Zn2IrY3Mg3 (space group P31m, No. 157), Zn_Y^× center, 27-atom simulation cell by DFT-r2SCAN => density of states within about 0.4 eV of the Fermi level 0.775 states/eV per atom
Al3GaIn2As6 (space group P31m, No. 157), In_Al^× center, relative to the pure elements, supercell of 36 atoms by DFT-PBEsol => formation energy 0.48 eV
ordered K0.75Rb0.25LiTe (space group I4mm, No. 107) by optB88-vdW (remark: doubtful) => hole mass (harmonic mean over directions) 0.552 m_e
Al2Pd4YLa (space group P-6m2, No. 187) by vdW-DF3-opt1 => density of states within about 0.4 eV of the Fermi level 0.548 states/eV per atom
ZnIrZr2 (space group P21/m, No. 11) by DFT-r2SCAN => density of states within about 0.2 eV of the Fermi level 0.468 states/eV per atom
ZnY4Se3 (space group Pm-3m, No. 221), Se_i^× center, relative to the pure elements, supercell of 32 atoms by DFT-HSE06 (remark: doubtful: it includes the strain energy of another functional's geometry) => formation energy 0.53 eV
PtHfSi (space group Pnma, No. 62), Zn_Pt center, substitution level 1/8 by DFT-PBEsol => substitution energy 2.19 eV
In2GaAl3Sb6 (space group Pm), Ge substituting for Sb (site 4 of 6), 1 in 24 by DFT-PBEsol => calculated widest gap near the Fermi level 0.384 eV, calculated gap between filled and empty levels 0.000 eV